At the LDA level, a sheet of trigonal HfSSe in P3m1 (2 ML) shows an electron band mass of 0.36 mₑ.